Computed values

Task: estimate the ωB97M-V/SMD//B3LYP-D4 result for the first intermediate in the aqueous oxidation of the Ge-Si bond of Ge(OH)3-SiH3 (a cluster model of SiGe) by peracetic acid with HF (3 further explicit waters, etchant at 1 mol/L, its parts already together, multistep oxidation; at this point: adduct).
Answer: Ge-Si Wiberg bond order (bond to the leaving group) 0.90, intrinsic atomic orbital charge on the central Ge 1.34 e, intrinsic atomic orbital charge on the leaving Si 0.40 e and Ge-F Wiberg bond order (new bond) 0.36